Computed values

At the PET-OMAD-S+D3(BJ) (machine-learned potential) level, Sb4Se3SI4 (Pm) (uniaxially strained by -2% along [100]) shows a volume of 27.5 Å³/atom.